First-principles data

According to r2SCAN + one-dimensional multiphonon theory with HSE06 coupling, Mn on B's site in cubic BAs (F-43m) (net spin 4 μB at charge 0 and 5 μB at charge -1) (remark: from an extrapolated curve; other routes probably dominate; such values missed their lab check badly, and real capture can be far faster) has a σ$_{p}$(T = 300 K) for direct multiphonon capture of a hole at a defect of charge -1 of 1.6e-21 cm².

According to RPBE//rev-vdW-DF2, Zr(CH3CH(CH2)CH3)Br3 adsorbed on Al-terminated D023-ZrAl3(110) (remark: the same calculation in rev-vdW-DF2 missed its lab check) has a reaction energy to form it from solid zirconium and gaseous HBr, CH$_{4}$ and H$_{2}$ of -1.77 eV.

At the optB88-vdW//rev-vdW-DF2 level, the reaction Ti(CH3CH(CH3)O)4* → Ti(CH3CH(CH3)O)3(CH3C(CH3)O)* + H* on Si-terminated C54-TiSi2(111) precovered with 2.8 CH3CH(CH3)O per nm² (lateral cell area: 1.82 nm²) (remark: the same calculation in rev-vdW-DF2 missed its lab check on clean surfaces' barriers; the surface itself rearranges; the search may have missed a lower arrangement of the layer; it binds differently on the clean surface) shows a TS energy shift, covered minus clean surface, gas-referenced of 1.21 eV.

According to rev-vdW-DF2, an ordered monolayer of the alkyne C10H18 (R-C≡CH → RCC* + ½ H2, R = octyl) on bare Pt(111) (5 molecules per nm², 1 per cell) has a number of gauche defects in the chains of 0 per cell, a number of adsorbate–surface bonds averaged over the molecules of 5 per molecule and a mean molecule–substrate carbon–platinum bond distance of 2.07 Å.

At the harmonic transition-state theory on RPBE//rev-vdW-DF2 level, the reaction HCOOH* → HCOO* + H* on Mo(321) precovered with 10.8 F per nm² (1.11 nm² cell) (remark: any barrier to entering the layer is left out) shows a log10 of the unblocked reaction probability per gas-surface encounter at 300 °C (no blocking by the layer) of -12.6.

At the HSE06 on r2SCAN geometries level, an excess Ta atom in non-crystalline SiO$_{2}$ (average of the lowest-energy sites of the cells) (remark: not checked against measurements; a learned potential made the glass) shows an E(3+/2+) - E$_{VBM}$ of 1.99 eV, an E(2+/+) - E$_{VBM}$ of 3.00 eV and an E(+/0) - E$_{VBM}$ of 4.21 eV.

At the r2SCAN molecular dynamics level, one impact of a neutral 25 eV F atom on bare (111) face of Cu (normally incident, aimed 0.71 Å from one top-layer Cu atom and 1.90 Å from another, substrate temperature 0 K, depths relative to the highest substrate atom, negative above it) (remark: one trajectory, not a mean) shows a potential energy gained by the system at time 123.2 fs of 11.49 eV and a potential energy gained by the system at time 499.8 fs of 4.42 eV.

According to r2SCAN, an O atom (bonded to 1 In and 3 Zn; 2.73 Å from the defect) at an O vacancy holding two H (charge 0; as two H on metals; the missing O was bonded to 1 In and 3 Zn; nearest metals In at 2.0 Å, Zn at 2.1 Å, Zn at 2.1 Å, Zn at 2.3 Å and In at 3.3 Å) in a-InZnO (In:Zn = 1:3) (remark: such values missed their lab check; a learned potential made the glass) has a ¹⁷O QCC (C_Q) of -1.58 MHz and an electric field gradient asymmetry parameter of 0.88.

At the HSE06 on r2SCAN geometries level, an O atom (bonded to 1 Ga and 3 Zn at 1.87 to 2.17 Å) in a-GaZnO (Ga:Zn = 1:1) (non-defective cell, melt-quench realization 7) (remark: such values missed their lab check; a learned potential made the glass) shows a ¹⁷O QCC (C_Q) of -2.80 MHz.

At the LAK on r2SCAN geometries level, AlSb (F-43m) with C on 1.56% of the Sb sites (2.7×10²⁰ cm⁻³) (periodic array of neutral dopants, at the undoped r2SCAN+rVV10 lattice, no spin-orbit coupling) (remark: the same calculation in HSE06 missed its lab check) shows a computed host band gap change from the same number of free holes alone (jellium countercharge, no dopant atoms) of 0.007 eV, an optical mass of the pristine host at the same hole density with compensating jellium of 0.406 m_e and an unscreened plasma frequency ħω_p (undoped host, same hole density, compensating jellium) of 0.954 eV.

At the rev-vdW-DF2 level, the reaction CH3CH2OH* → CH3CHOH* + H* on Ru(0001) precovered with 11.8 F per nm² (1.02 nm² cell) (remark: this method missed its lab check on clean surfaces' barriers) shows a forward barrier E$_{a}$,fwd, referenced to the adsorbed reactant of 1.79 eV.

According to PBEsol, the antipolar Pbca phase of ZrO$_{2}$ with Er substituted on 6.25% of the cation sites and 1.56% of the O sites vacant for charge compensation (coherent with the (111) plane of the polar phase at 0% biaxial strain, in its own most stable orientation, one SQS supercell (Zr$_{30}$Er$_{2}$O$_{63}$)) (remark: not checked against measurements) has an energy relative to the polar orthorhombic Pca2_1 film of -6.9 meV per formula unit.

According to HSE06, Hf on Ga's site next to interstitial O in β-Ga2O3 (C2/m) (in its lowest form at each charge) (remark: the pair may not be bound; the supercell may bias an open shell's anisotropy; not checked against measurements) has a lowest eigenvalue of the elastic dipole tensor in charge state +2, with the Fermi level at the VBM (positive for lattice expansion) of 13.8 eV, an elastic dipole P$_{mid}$ (intermediate eigenvalue, positive for outward expansion of the crystal), charge +2, E$_{F}$ = VBM of 18.8 eV and a largest eigenvalue of the defect force-dipole tensor at charge +2, with the Fermi level at the valence band edge (positive when the defect expands the lattice) of 22.2 eV.

According to r2SCAN+rVV10 on rescaled r2SCAN geometries, the V_Ni–C complex in Ni1 Si2 (Fm-3m, No. 225) (carbon with 4 Si in its first coordination shell) (remark: not checked against measurements) has an E$_{b}$ of interstitial C to the vacancy (no ZPE, E$_{b}$ > 0 for attraction) of 1.60 eV and a trapping energy of interstitial carbon at the vacancy (positive if trapping is favourable, including r2SCAN zero-point energy) of 1.60 eV.

According to r2SCAN+rVV10, rock salt AlN with Be on 12.5% of the cation sites and Zr on 12.5% of the cation sites (stress-free, one quasi-random Al36Be6Zr6N48 cell) (remark: the same calculation in HSE06 missed its lab check) has a computed band gap E$_{g}$ (counting any defect levels) of 2.32 eV.

According to ωB97M-V//r2SCAN+rVV10, the reaction Zr(CO)* + 4 F* → Zr vacancy + ZrF4(CO)(g) at a top Zr atom (originally bonded to 6 F) on a-ZrF$_{4}$ (A = 1.39 nm² per surface cell) (remark: not checked against measurements; one site of one small amorphous model) has a desorption energy (E$_{des}$) of the etch product of 2.98 eV.